{"formula": "InGaPSb", "sg": "P3m1", "xc": "SCAN", "computed Eg^dir [eV]": 0.162}
{"formula": "Hf2Ti4PdSb", "sg": "Pm", "xc": "SG4", "volume [Å3/atom]": 18}
{"formula": "Rh2CoPb", "sg": "I4/mmm, no. 139", "xc": "PBEsol+DMFT", "computed bandgap energy [eV]": 0.0}
{"formula": "Ni2Sn3", "sg": "P-3m1, no. 164", "xc": "PBEsol+DMFT", "maximum PM-phase persistent d-shell moment [μB]": 0.056, "largest instantaneous d-shell magnetic moment [μB]": 0.947, "quasi-particle mass in units of the bare band mass": 1.174}
{"formula": "ZrTiPd2Cu2Al2", "sg": "P-4m2", "case": "+2.25% uniaxial strain along [001], other dimensions held", "xc": "r2SCAN", "computed bandgap energy [eV]": 0.0}
{"formula": "B20 RhSn", "case": "4.5 GPa", "xc": "PBEsol+DMFT", "computed bandgap energy [eV]": 0.0}
{"formula": "ScMn2Ge4", "sg": "I4/mmm, no. 139", "xc": "MACE-MPA-0 (machine-learned potential)", "enthalpy of formation [eV atom⁻¹]": -0.2}
{"formula": "Hf2FePtSb2", "sg": "I-42d", "xc": "r2SCAN", "remark": "doubtful", "electron effective mass [m_0]": 2.52}